With RPBE, we obtain for a (100)-oriented surface of MnRuIrSn intermetallic in #131 a DFT (RPBE) adsorption energy for N* of -0.62 eV, a DFT (RPBE) adsorption energy for O* of -0.16 eV and a RPBE adsorption energy difference E_ads(N) − E_ads(O) of -0.46 eV. With RPBE, we obtain for a (100)-oriented surface of YNi4In intermetallic in #216 a DFT (RPBE) adsorption energy for N* of -0.11 eV. Calculations on a (100)-oriented surface of SrLaTl2 intermetallic in #123 with RPBE yield a DFT (RPBE) adsorption energy for N* of -1.41 eV. With RPBE, we obtain for a (11-21)-oriented surface of NdNiIn intermetallic in #189 a DFT (RPBE) adsorption energy for N* of -0.67 eV. With RPBE, we obtain for a (001)-oriented surface of VMnP (vanadium manganese phosphide) in #129 a DFT (RPBE) adsorption energy for N* of 0.39 eV. With RPBE, we obtain for a (010)-oriented surface of Ba2EuZn2 intermetallic in #63 a DFT (RPBE) adsorption energy for N* of -0.60 eV. With RPBE, we obtain for a (103)-oriented surface of Y3Mn2Co4 intermetallic in #141 a DFT (RPBE) adsorption energy for N* of -1.59 eV. Calculations on a (121)-oriented surface of Sr3GaO (strontium gallium oxide) in #74 with RPBE yield a DFT (RPBE) adsorption energy for N* of -0.39 eV. Calculations on a (001)-oriented surface of MoOsIr2 intermetallic in #63 with RPBE yield a DFT (RPBE) adsorption energy for N* of -0.65 eV, a DFT (RPBE) adsorption energy for O* of -0.44 eV and a RPBE adsorption energy difference E_ads(N) − E_ads(O) of -0.21 eV. Calculations on a (01-12)-oriented surface of Ti2WC3 (titanium tungsten carbide) in #164 with RPBE yield a DFT (RPBE) adsorption energy for N* of 0.23 eV. Calculations on a (001)-oriented surface of Ca2La4CoGe5 (calcium lanthanum cobalt germanide) in #11 with RPBE yield a DFT (RPBE) adsorption energy for N* of -1.60 eV. Calculations on the (025) surface of CaSc4O6 in Cmcm with RPBE yield a DFT (RPBE) adsorption energy for N* of -2.56 eV. Calculations on a (0001)-oriented surface of Ba5As3 (barium arsenide) in #193 with RPBE (remark: relaxed again to a volume 8% larger than its try's) yield a DFT (RPBE) adsorption energy for N* of 0.30 eV. Calculations on a (100)-oriented surface of Fe9Ga intermetallic in #83 with RPBE yield a DFT (RPBE) adsorption energy for N* of -0.92 eV. With RPBE, we obtain for a (013)-oriented surface of La2Si3 (lanthanum silicide) in #44 a DFT (RPBE) adsorption energy for N* of -0.89 eV. With RPBE, we obtain for a (110)-oriented surface of Sc2RuSn intermetallic in #225 a DFT (RPBE) adsorption energy for N* of -1.40 eV. With RPBE, we obtain for the (101) surface of ScNiSi in Pnma a DFT (RPBE) adsorption energy for N* of -0.89 eV. With RPBE, we obtain for the (0001) surface of hexagonal WSi2 in P6222 a DFT (RPBE) adsorption energy for N* of -0.85 eV. Calculations on the (0001) surface of C14 Laves phase ScTc2 in P63/mmc with RPBE yield a DFT (RPBE) adsorption energy for N* of -0.92 eV, a DFT (RPBE) adsorption energy for O* of -1.69 eV and a RPBE adsorption energy difference E_ads(N) − E_ads(O) of 0.77 eV. With RPBE, we obtain for the (210) surface of CoNiB2 in P21/m a DFT (RPBE) adsorption energy for N* of -0.05 eV. With RPBE, we obtain for a (11-29)-oriented surface of Ca2Ir5Ga2 intermetallic in #166 a DFT (RPBE) adsorption energy for N* of -0.72 eV. Calculations on Y4Ge3Si (001) in #25 with RPBE yield a DFT (RPBE) adsorption energy for N* of -0.27 eV. Calculations on a (310)-oriented surface of TiAl12 intermetallic in #204 with RPBE yield a DFT (RPBE) adsorption energy for N* of -1.22 eV. With RPBE, we obtain for half-Heusler HfIrAs (111) a DFT (RPBE) adsorption energy for N* of -0.62 eV.